{"compound": "Sr2Rh5Cu12", "space_group": "R-3m, no. 166", "method": "r2SCAN meta-GGA", "plasma frequency [eV]": 2.32, "vF,rms [×10⁵ m/s]": 2.57, "ρ·λ [×10⁻¹⁶ Ω m²]": 26.2, "smallest intraband plasma frequency [eV]": 2.13, "ωp,max [eV]": 2.66, "ρλ along the most favorable axis [×10⁻¹⁶ Ω m²]": 20.0}
{"compound": "Dy4Sb3", "space_group": "I-43d, no. 220", "method": "r²SCAN+rVV10", "plasma frequency [eV]": 2.40, "vF,rms [×10⁵ m/s]": 2.53, "ρ·λ [×10⁻¹⁶ Ω m²]": 22.9}
{"compound": "Ba2Zn3In2", "space_group": "C2/m", "method": "r2SCAN meta-GGA", "plasma frequency [eV]": 2.92, "vF,rms [×10⁵ m/s]": 3.54, "ρ·λ [×10⁻¹⁶ Ω m²]": 23.3, "smallest intraband plasma frequency [eV]": 1.89, "ωp,max [eV]": 4.03, "ρλ along the most favorable axis [×10⁻¹⁶ Ω m²]": 13.4}
{"compound": "Ag7Au2Al2", "space_group": "C2/m", "method": "r2SCAN meta-GGA", "plasma frequency [eV]": 6.31, "vF,rms [×10⁵ m/s]": 10.3, "ρ·λ [×10⁻¹⁶ Ω m²]": 13.2, "smallest intraband plasma frequency [eV]": 5.41, "ωp,max [eV]": 7.18, "ρλ along the most favorable axis [×10⁻¹⁶ Ω m²]": 10.5}
{"compound": "Mg2Ag3Zn", "space_group": "Cmmm", "method": "r2SCAN meta-GGA", "plasma frequency [eV]": 7.59, "vF,rms [×10⁵ m/s]": 12.3, "ρ·λ [×10⁻¹⁶ Ω m²]": 10.9, "smallest intraband plasma frequency [eV]": 7.33, "ωp,max [eV]": 8.08, "ρλ along the most favorable axis [×10⁻¹⁶ Ω m²]": 9.74}
{"compound": "CoNi14Cu", "space_group": "Amm2", "method": "r2SCAN meta-GGA", "plasma frequency [eV]": 5.79, "vF,rms [×10⁵ m/s]": 3.44, "ρ·λ [×10⁻¹⁶ Ω m²]": 7.52, "smallest intraband plasma frequency [eV]": 5.40, "ωp,max [eV]": 5.98, "ρλ along the most favorable axis [×10⁻¹⁶ Ω m²]": 6.82}
{"compound": "MgIrGa4", "space_group": "Pmma, no. 51", "method": "r2SCAN meta-GGA", "plasma frequency [eV]": 4.05, "vF,rms [×10⁵ m/s]": 7.86, "ρ·λ [×10⁻¹⁶ Ω m²]": 24.7, "smallest intraband plasma frequency [eV]": 3.44, "ωp,max [eV]": 4.85, "ρλ along the most favorable axis [×10⁻¹⁶ Ω m²]": 17.0}
{"compound": "Cs2Cd3ScF12", "space_group": "R-3m, no. 166", "method": "r2SCAN meta-GGA", "plasma frequency [eV]": 0.51, "vF,rms [×10⁵ m/s]": 1.35, "ρ·λ [×10⁻¹⁶ Ω m²]": 272, "smallest intraband plasma frequency [eV]": 0.06, "ωp,max [eV]": 0.62, "ρλ along the most favorable axis [×10⁻¹⁶ Ω m²]": 182}
{"compound": "NbPdAs2", "space_group": "Pnma, no. 62", "method": "r2SCAN meta-GGA", "plasma frequency [eV]": 2.99, "vF,rms [×10⁵ m/s]": 4.57, "ρ·λ [×10⁻¹⁶ Ω m²]": 26.2, "smallest intraband plasma frequency [eV]": 2.43, "ωp,max [eV]": 3.35, "ρλ along the most favorable axis [×10⁻¹⁶ Ω m²]": 21.9}
{"compound": "Ba8AgAu2", "space_group": "C2/m, no. 12", "method": "r2SCAN meta-GGA", "plasma frequency [eV]": 1.57, "vF,rms [×10⁵ m/s]": 2.10, "ρ·λ [×10⁻¹⁶ Ω m²]": 44.3, "smallest intraband plasma frequency [eV]": 1.13, "ωp,max [eV]": 2.15, "ρλ along the most favorable axis [×10⁻¹⁶ Ω m²]": 24.9}
{"compound": "CaMnCoGe2", "space_group": "I-4m2, no. 119", "method": "r2SCAN meta-GGA", "plasma frequency [eV]": 2.88, "vF,rms [×10⁵ m/s]": 4.14, "ρ·λ [×10⁻¹⁶ Ω m²]": 25.4, "smallest intraband plasma frequency [eV]": 2.86, "ωp,max [eV]": 2.93, "ρλ along the most favorable axis [×10⁻¹⁶ Ω m²]": 25.4}
{"compound": "SrNi5Si3", "space_group": "Cmcm, no. 63", "method": "r2SCAN meta-GGA", "plasma frequency [eV]": 3.03, "vF,rms [×10⁵ m/s]": 3.32, "ρ·λ [×10⁻¹⁶ Ω m²]": 19.0, "smallest intraband plasma frequency [eV]": 2.64, "ωp,max [eV]": 3.50, "ρλ along the most favorable axis [×10⁻¹⁶ Ω m²]": 14.6}